r2SCAN+rVV10 predicts that an SnS-type monolayer of SnSiS2 (Si and S above, Sn and S below) (in a form with the cell's two metals shifted opposite ways, on the polar form's lattice) (remark: not checked against measurements; the gap closes away from the polar form, so it's sensitive to the k-mesh) has a total-energy difference E − E(polar) of 248.85 meV per 4-atom cell.
PBEsol gives a 2D SiGeSeTe sheet with the SnS prototype structure, Si and Te on the upper face and Ge and Se on the lower face (in a form that is relaxed from a start with the two planes slid opposite ways, and the metals close together between the chalcogens, on the polar form's lattice) (remark: not checked against measurements; the gap closes, so it's sensitive to the k-mesh) a total-energy difference E − E(polar) of -184.71 meV per 4-atom cell.
PBEsol predicts that an SnS-type monolayer of Sn2STe (Sn and S above, Sn and Te below) (in a form with no polar shift, on its own relaxed lattice) (remark: not checked against measurements) has a total-energy difference E − E(polar) of 64.34 meV per 4-atom cell.
LDA gives the SnS-type monolayer PbGeTe2 with Ge and Te in the upper half and Pb and Te in the lower half (in a form with the polar displacement along the diagonal, on its own relaxed lattice) (remark: not checked against measurements) a total-energy difference E − E(polar) of 8.13 meV per 4-atom cell.
r2SCAN gives monolayer Si2SeTe in the SnS structure, Si and Se on top, Si and Te at the bottom (in a form with the polar displacement along the diagonal, on its own relaxed lattice) (remark: not checked against measurements; the gap closes away from the polar form, so it's sensitive to the k-mesh) a total-energy difference E − E(polar) of 91.86 meV per 4-atom cell.